DFT results

Within DFT-LDA, monoclinic AlNbO4 (C2/m) (remark: doubtful: it includes the strain energy of another functional's geometry) is found to have an enthalpy of formation of -3.25 eV/atom.
La3FeRu2Co6 (C2/m) was studied in SevenNet-0 (machine-learned potential), where its bulk modulus B equals 96 GPa.
Within r2SCAN meta-GGA, BaSi6N8O (Imm2, no. 44) (-2.4% biaxial strain in the (001) plane) is found to have a maximum first-shell Ba–neighbour separation r_max of 2.800 Å and a strain perpendicular to the (001) plane of 1.047 %.
Within GGA-PBEsol, AlPt2Si2 (C2/m, no. 12) is found to have a longitudinal acoustic velocity (polycrystalline average) of 4.872 km/s, a S-wave velocity of the polycrystalline material of 2.319 km/s and a θD^el of 308.5 K.
Within HSEsol, Mo2Pt3Ni (P-6m2, no. 187) is found to have a computed band gap Eg of 0.00 eV.
Within GGA-PBEsol, ordered Mg0.25Hg0.25Zn0.5Te0.5Se0.5 (C2, no. 5) (remark: doubtful) is found to have an average ε∞ of 8.511 and an orientationally averaged refractive index in the long-wavelength limit of 2.917.
D019 WCo3 (P63/mmc) (-3% uniaxial strain along [0001], other dimensions held) was studied in PET-OMat-S (machine-learned potential) (remark: without LO-TO splitting), where its highest optical phonon frequency at Γ equals 343 cm⁻¹.
Within r2SCAN meta-GGA, Cu4InAu3Sn4 (I-42m, no. 121) is found to have a mass per unit volume of 10.16 g/cm^3, a mean nearest-neighbour distance of 2.663 Å, a lattice constant a of 6.063 Å, a lattice parameter c of 12.76 Å, an average distance from In to its 4 nearest neighbors of 2.695 Å and an average distance from Au to its 4 nearest neighbors of 2.664 Å.
Within TASK, InAlO3 (Pm-3m) is found to have a mean density of states in a window of roughly ±0.2 eV centred on EF of 0.149 states/eV per atom.
Within GFN1-xTB (tight binding), GeSi10C (P3m1, no. 156) (-1% biaxial strain in the (0001) plane) is found to have a lowest zone-center optical phonon frequency (negative if imaginary) of 27.89 cm⁻¹.
CdSiPAs (I212121) (on the lattice of MgSiPAs) was studied in r2SCANh, where its computed min. direct gap equals 1.798 eV.
Within DFT-LDA, ordered Ti2Sn0.5Ge0.5AsTe2 (I-42m, no. 121) (at 6 GPa) is found to have a volume per atom of 18.5 Å^3/atom.